DFT results

* 4H-SiC (P63mc), vanadium (V, which isn't a vacancy) on Si's site next to a vacancy of C, 4H polytype, charge 0, spin 1/2, on the hexagonal site of C and the hexagonal site of Si, about Cs symmetry, nucleus: Si with 4 C at 1.87 to 1.89 Å, 5.17 Å from the atom with the most spin, mean of 2 alike: HSE06 (remark: the isotropic part lacks core polarization) isotropic ²⁹Si hyperfine parameter A_iso 16.9 MHz, ²⁹Si anisotropic HFCC A_aniso (A∥ = A_iso + 2A_aniso) 1.40 MHz
* diamond cubic Si (Fd-3m), Te on Si's site next to Zn on Si's site, charge +1, spin 1/2, about Cs symmetry, nucleus: Si with 3 Si at 2.32 to 2.36 Å and 1 Zn at 2.39 Å, with the most spin, mean of 2 alike: r2SCAN on HSE06 geometries (remark: probably depends on the cell's size; the isotropic part lacks core polarization) isotropic ²⁹Si hyperfine parameter A_iso -38.5 MHz, ²⁹Si anisotropic HFCC A_aniso (A∥ = A_iso + 2A_aniso) -15.3 MHz